Simulation summary

crystal, space group, functional, volume per atom [A^3/atom]
BaNi₃Ge₂ (barium nickel germanide), P6₃/mmc, r²SCAN, 18
BaSrAg2Te2F2, P4mm, r²SCAN, 24
RbNpCl₂F₆, Immm, r²SCAN+rVV10, 24
Nb₂₁S₈ (niobium sulfide), I4/m, r²SCAN, 16
MgRhCuZn intermetallic, F4̄3m, r²SCAN, 14
I₃Cl, Cmc2₁, r²SCAN+rVV10, 47
Rb₃TaO₄ (rubidium tantalum oxide), Pnma, r²SCAN, 22
V2Rh3Ir3, P-6m2, r²SCAN, 14
RbHgIrF₆ (rubidium mercury iridium fluoride), P312, r²SCAN, 19
Y6FeI10, P-1, r²SCAN+rVV10, 36
MnCrF₄ (manganese chromium fluoride), P2₁/c, r²SCAN+U, 13
Li₅Ni₃Mn₂O₁₀ (lithium nickel manganese oxide), P1̄, r²SCAN+U, 8
EuPd₃Al₂ intermetallic, P6/mmm, r²SCAN, 18
La₂Ni₄Ge₃Si, P4̄m2, r²SCAN, 17
V₂RuB₂ (vanadium ruthenium boride), P4/mbm, r²SCAN, 10
BaNiAl₆ intermetallic, P4/mmm, r²SCAN, 20
TaNb₆In intermetallic, Pm3̄, r²SCAN, 18
BaPb₂MnSe₄ (barium lead manganese selenide), Cmcm, r²SCAN+rVV10, 29
Sc₂Pd₄GaAl intermetallic, P3̄m1, r²SCAN, 17
Zr₅Fe₂Bi intermetallic, I4/mcm, r²SCAN, 21
PbZnCl₄ (lead zinc chloride), I4₁/amd, r²SCAN+rVV10, 28
ScTi₂O₅ (scandium titanium oxide), Cc, r²SCAN+U, 11
Pt15CuZn4, P4/mmm, r²SCAN, 15
Mg₃FeSi₂O₈, Pmc2₁, r²SCAN+U, 11